Computed values

Crystal	Symmetry	Case	Method	E_vac − E_F [eV]
CoFe	Cmme	(010) surface, 6.0 Å film	PBE	4.83
WMo2Si6	C222	(001) surface, 13.2 Å film	RPBE	4.22
RuAl2	I4/mmm, #139	(1 1 0)-oriented surface, 8.8 Å film	PBEsol	4.53
PdAuSn8	C222, #21	(0 1 0)-oriented surface, 11.6 Å film	PBE	4.13
FeB-type titanium monosilicide	Pnma, #62	(1 0 0)-oriented surface, 9.8 Å film	r2SCAN	2.96
ordered W0.6Mo0.4	C2/m, #12	(1 0 0)-oriented surface, 19.5 Å film	PBE	4.32
TiMo	Cmmm, #65	(1 0 0)-oriented surface, 4.8 Å film	PBE+rVV10L	3.64
Ru2Si	Pnma, #62	(0 0 1)-oriented surface, 14.8 Å film	PBEsol	4.71
FeSi-type ruthenium monosilicide	-	(0 0 1)-oriented surface, 7.1 Å film	PBE	4.69
NbPSe	Immm, #71	(0 0 1)-oriented surface, 6.2 Å film	PBE	5.03
L12 AgPt3	Pm-3m, #221	(1 1 1)-oriented surface, 9.1 Å film	RPBE	5.11
MoSi2-type AlAu2	I4/mmm, #139	(0 0 1)-oriented surface, 13.1 Å film	PBEsol	4.90